NbCrTi4Si2C8 (Pm) by HSEsol -> net magnetic moment 0.19 μB/atom
AuSe2Br6 (P-1), at a pressure of 4 GPa by rev-vdW-DF2 -> density of states within about 0.2 eV of the Fermi level 0.325 states/eV per atom
GeN (Pnnm) by GW (G0W0 from r²SCAN) (remark: doubtful: the result may owe much to the strain of another method's geometry) -> computed band gap 2.19 eV
Sc4PdAg3 (P4/mmm) by rev-vdW-DF2 (remark: doubtful: it includes the strain energy of another functional's geometry) -> formation energy -0.45 eV/atom
SnGe8C (R3m) by r²SCAN+rVV10 (remark: doubtful: it includes the strain energy of another functional's geometry) -> formation energy 0.33 eV/atom
CsCaP (P4/nmm) by DFT (LDA) -> hole mass (harmonic mean over directions) 0.936 m_e, shear modulus (Hill average) 13.44 GPa, Young's modulus (Hill average) 34.70 GPa, elastic constant C11 53.91 GPa, elastic constant C12 11.11 GPa
MgZrO3 (P4mm) by rev-vdW-DF2 -> volume 14.2 Å³/atom
HfRuRhIn (F-43m) by DFT (r2SCAN) -> computed band gap 0.00 eV
Pb4PtSe2Te3 (I4mm) by HISS -> computed band gap 0.00 eV
Ge4S3Te (Amm2) by DFT (r2SCAN) -> density 4.704 g/cm³, mean distance to the nearest neighbour 2.541 Å, lattice constant a 3.806 Å, lattice constant b 11.24 Å, mean distance from the Ge site to its 6 nearest neighbours 2.861 Å
V11Ni (Immm) by PET-OMat-S (machine-learned potential) (remark: without LO-TO splitting) -> highest zone-center phonon frequency 281 cm-1
Sr2IrPt3Al4 (P-4m2) by hybrid DFT (HSE06) -> volume 19.3 Å³/atom
Zn5OTe4 (I-4) by hybrid DFT (HSE06) -> formation energy -0.70 eV/atom
Sc3YGaN5 (Imm2) by DFT (PBEsol) -> volume 11.5 Å³/atom
Cu2CdSnSe4 (Aem2) by DFT (PBEsol) -> density of states within about 0.4 eV of the Fermi level 0.316 states/eV per atom, energy relative to the I-4 order 55.39 meV/atom
MgAl2O4 spinel (Fd-3m), -1.5% [111] uniaxial strain by DFT (r2SCAN) -> median energy of the optical transitions 13.99 eV, energy relative to the unstrained cell 2.589 meV/atom, uniaxial stress, positive in tension -5.632 GPa
ordered Hg0.5Cd0.5Se0.5Te0.5 (R3m) by PBEsol0 -> computed band gap 0.64 eV
Co4Si (I4/m), spins 120° spiral by DFT (PBEsol) (remark: doubtful) -> energy relative to the parallel start 20.60 meV per Co atom
K2PdSe2 (Immm) by PET-OMAD-S (machine-learned potential) -> formation energy -0.89 eV/atom
Co2PdFe4 (I4mm), +0.8% equibiaxial strain in (110) by hybrid DFT (HSE06) -> density of states within about 0.2 eV of the Fermi level 0.312 states/eV per atom, spin polarisation near the Fermi level -33.64 %, largest spin moment on one atom 3.354 μB
R-Nb2O5 (C2/m), -1.2% uniaxial strain along [001] by vdW-DF3-opt1 -> mean electron effective mass 0.54 m_e; vs experiment: unstrained Nb2O5 (phase not stated): electron mass 3 m_e (density-of-states)
In5BP3Sb3 (P3m1) by SevenNet-0 (machine-learned potential) -> formation energy 0.02 eV/atom
MgRh4Al3 (Cmmm), +1% equibiaxial strain in (001) by MS-PBEl -> density of states within about 0.2 eV of the Fermi level 0.175 states/eV per atom
La4SnAsTe2 (P2/m) by DFT (PBEsol) -> elastic Debye temperature 231.4 K
AlO (Imm2), -2% equibiaxial strain in (010) by TASK (remark: doubtful) -> mean electron effective mass 0.59 m_e
ZrRuIr2 (P4/mmm) by optB88-vdW -> bulk modulus 264 GPa
Ti2TaV3C4 (P-3m1) by DFT (r2SCAN) -> net magnetic moment 0.24 μB/atom
Ag8Sn3 (C2/m) by DFT (PBEsol) -> density of states within about 0.4 eV of the Fermi level 0.306 states/eV per atom, shear modulus (Hill average) 21.75 GPa, Young's modulus (Hill average) 60.68 GPa, Poisson's ratio (Hill average) 0.395, longitudinal speed of sound in a polycrystal 3.548 km/s, transverse speed of sound in a polycrystal 1.477 km/s
FeTa2TeS5 (Cm) by rVV10 -> computed band gap 0.00 eV
YIr2Si2 (P4/nmm), -1.2% uniaxial strain along [001] by DFT (r2SCAN) -> density of states within about 0.2 eV of the Fermi level 0.458 states/eV per atom, energy relative to the unstrained cell 1.569 meV/atom, uniaxial stress, positive in tension -2.410 GPa
Lu2Sc3Ga2N7 (I4mm) by DFT (r2SCAN) -> mean electron effective mass 0.22 m_e
NbW2AgAl5 (C2), -1% equibiaxial strain in (100) by DFT (r2SCAN) -> density of states within about 0.2 eV of the Fermi level 0.513 states/eV per atom, energy relative to the unstrained cell 1.743 meV/atom, mean in-plane stress, positive in tension -1.703 GPa